Calculated properties

r2SCAN run on orthorhombic ZrLu2O5 in #63, point defect Cl_i finished: binding energy of one added Cl atom = -1.15 eV, volume that one added Cl atom takes up = 2.3 Å³, change of the cell's net moment with one Cl atom added = 1 μB
r2SCAN run on β-Ta3Ge, point defect Cl_i finished: binding energy of one added Cl atom = -2.63 eV, volume that one added Cl atom takes up = 15.3 Å³, change of the cell's net moment with one Cl atom added = 0.00 μB
r2SCAN run on YTaPt6 in P4/mmm, interstitial Cl finished: binding energy of one added Cl atom = -5.38 eV, volume that one added Cl atom takes up = 28.0 Å³, change of the cell's net moment with one Cl atom added = 0.00 μB
revTPSS run on tetragonal Cu8Si in #139, point defect Cl_i finished: binding energy of one added Cl atom = -4.32 eV, volume that one added Cl atom takes up = 28.1 Å³, change of the cell's net moment with one Cl atom added = 0.00 μB
r2SCAN run on monoclinic Ir2InO6 in #11, point defect Cl_i (remark: may include the filling of a band) finished: binding energy of one added Cl atom = -3.44 eV
r2SCAN+rVV10 run on tetragonal Ga2SiTe in #122, point defect Cl_i (remark: may include the filling of a band, with the framework broken) finished: binding energy of one added Cl atom = -0.86 eV
r2SCAN run on tetragonal Sn2GaPd9 in #107, point defect Cl_i (remark: with the framework broken) finished: binding energy of one added Cl atom = -2.45 eV
r2SCAN run on monoclinic ZrO2 in P21/c, interstitial Cl finished: binding energy of one added Cl atom = -4.11 eV, volume that one added Cl atom takes up = 8.6 Å³, change of the cell's net moment with one Cl atom added = 1 μB
r2SCAN run on trigonal ordered ZnTe0.8Se0.2 in #156, point defect Cl_i (remark: may include the filling of a band) finished: binding energy of one added Cl atom = -1.05 eV
r2SCAN run on orthorhombic Nb3N in #62, point defect Cl_i finished: binding energy of one added Cl atom = -1.28 eV, volume that one added Cl atom takes up = 13.0 Å³, change of the cell's net moment with one Cl atom added = 0.00 μB
r2SCAN run on tetragonal Sc3C4 in #128, point defect Cl_i (remark: with one C atom pushed out of its site, with the framework broken) finished: binding energy of one added Cl atom = 0.49 eV
r2SCAN run on monoclinic Hf6C5 in #12, point defect Cl_i finished: binding energy of one added Cl atom = 1.04 eV, volume that one added Cl atom takes up = 10.4 Å³, change of the cell's net moment with one Cl atom added = 0.00 μB